Computed values

formula & space group & method & average volume per atom [A^3/atom] \\
\hline
Ni2Al3 & I4/mmm & r²SCAN+rVV10 & 12.4 \\
AlIn$_{4}$PAs$_{4}$ & Cm & SevenNet-l3i5+D3(BJ) (machine-learned potential) & 26.7 \\
MgCd2Ni2O5 & Cm & HISS & 12.4 \\
hcp Ar & P63/mmc & SevenNet-l3i5+D3(BJ) (machine-learned potential) & 40.9 \\
AlBa$_{6}$SbAs & P$\bar{6}$ & DFT-PBEsol & 38.6 \\
Zn$_{4}$S$_{2}$SeTe & Aem2 & DFT-HSE06 & 22.8 \\
V2Ni3Zn & P4/mmm & DFT-r2SCAN & 11.6 \\
intermetallic ZrCu$_{4}$Al$_{8}$ & I4/mmm & PET-OMat-S (machine-learned potential) & 14.8 \\